crystal  space group  method  elastic constant C44 [GPa]  ν (Hill average)  polycrystalline longitudinal sound velocity [km/s]  polycrystalline shear wave velocity [km/s]  Debye temperature ΘD from the average sound velocity [K]
CsKGe2P2  P3m1, trigonal  PET-OMat-S (machine-learned potential)  20.15  0.233  3.973  2.345  255.2